DFT results

When HfTa₄C₃N [#8] (+1% uniaxial deformation along [100]) is calculated with DFT-LDA, the DOS within ~0.2 eV of EF is 0.431 states/eV per atom.
We ran DFT (r2SCAN) on CoNi₂O₄ [#227] (using the CoFe₂O₄ cell parameters) and found that its average nearest-neighbor distance is 2.003 angstrom and its mean distance d_avg of the 6 nearest atoms from the Ni site is 2.018 angstrom.